Formula  Symmetry  System  Functional  Remark  Transition level above valence band (0/-1) [eV]  Transition level below conduction band (0/-1) [eV]
rutile TiO₂  P4₂/mnm, tetragonal  Hg replacing Ti (Hg_Ti), net spin moment: 0 μB for charge 0, 1 μB for charge -1, metastable defect configuration for charge -1  DD-r²SCAN  one charge is never the lowest (negative U); depends on the cell's size  3.19  0.29